Calculated properties

## Mg3Ga4Al2Te12 (C2)
r2SCAN meta-GGA results
heat of formation: -0.64 eV atom⁻¹

## Cu$_{23}$O$_{12}$ (P222, #16)
r2SCAN meta-GGA results
mass density: 6.27 g/cm³
energy relative to competing phases: 49 meV/atom
E$_{coh}$ per atom: 4.01 eV atom⁻¹
N(E$_{F}$): 0.20 per eV per atom

## TaHf$_{2}$ScC$_{4}$ (P4/mmm, #123)
r2SCAN meta-GGA results
heat of formation: -0.88 eV atom⁻¹

## ScCuSrS$_{3}$ (Cmcm, #63)
r2SCAN meta-GGA results
bulk modulus B: 67 GPa

## Ti$_{2}$Si$_{2}$O$_{7}$ (C2/m, #12), neutral titanium vacancy (V$_\text{Ti}$)
r2SCANh results
net moment change per monovacancy (ΔM$_{vac}$): 0.00 Bohr magnetons

## Al$_{2}$Cu$_{4}$Y$_{3}$ (Amm2, #38)
r2SCAN meta-GGA results
V/N: 18.6 Å³/atom

## Zr$_{3}$HfLiNaN$_{6}$ (P3$_{1}$12, #151)
r2SCAN meta-GGA results
mass density: 6.55 g/cm³
energy relative to competing phases: 54 meV/atom
E$_{coh}$ per atom: 6.19 eV atom⁻¹

## Co$_{6}$Sc$_{2}$B (I4/mmm, #139)
r2SCAN meta-GGA results
net spin moment: 0.00 μB/atom